Computed values

Compound  Symmetry  System  Functional  Result
Zn3MgO4  I-42m  +1.2% (001) biaxial strain  PBEsol  total energy per atom referenced to zero strain 0.822 meV per atom; ⟨σ∥⟩ (tension positive) 1.108 GPa
Cd3Au2Ni3  Pmmm  -0.8% (001) biaxial strain  PBE  distance from nickel to the furthest atom in its first coordination sphere 2.947 Å; lattice strain Δd/d0 of the (001) planes 0.996 %